Ti3BBi in P63/mmc by r2SCAN -> permittivity at 633 nm (ε1) 0.55, permittivity at 633 nm (ε2) 15
strontium tellurite in C2, No. 5 by HSE06 -> calculated band gap 4.71 eV